Calculated properties

With HSE06 on r2SCAN geometries, we obtain for an O atom (bonded to 3 In at 2.04 to 2.19 Å) in low-density amorphous structure of InGaZnO4 at 5.53 grams per cubic centimetre (defect-free, quenched sample 3) (remark: such values missed their lab check; a learned potential made the glass) a quadrupole coupling C_Q of ¹⁷O of 5.20 MHz.